Crystal	Case	Theory	Remark	Depth coordinate of the projectile at time 32.3 fs [Å]	Depth coordinate of the projectile at time 39.9 fs [Å]	Depth coordinate of the projectile at time 93.1 fs [Å]	Depth coordinate of the projectile at time 201.8 fs [Å]	Depth coordinate of the projectile at time 327.3 fs [Å]	Depth coordinate of the projectile at time 423.6 fs [Å]
Si(100)-(2×1), with one H on each dimer atom, after adding 5.1 HF per nm²	one impact of a neutral 25 eV Ar atom, incident along the normal, on a line that passes 1.55 Å from F 0.4 Å above the top and 1.44 Å from Si 0.5 Å below the top, slab at 0 K, depths below the host's highest atom, negative above it	r2SCAN molecular dynamics	one trajectory, not a mean	-0.12	0.41	2.70	3.73	0.34	-2.67